DFT results

We ran r²SCAN ΔSCF on r²SCAN+rVV10 geometries on a C atom (bonded to 3 H and Al; one of 3 alike) of intact adsorbed AlMe3 on TiN(111) with a complete NH monolayer at the would-be N positions (surface concentration Γ = 1.08 nm⁻²) (remark: its lab check passed, but had no case like this; an idealized termination; the hole is probably overscreened in this small cell) and found that its core-level C 1s binding energy (from the Fermi level, calibrated to one measured line) is 283.72 eV.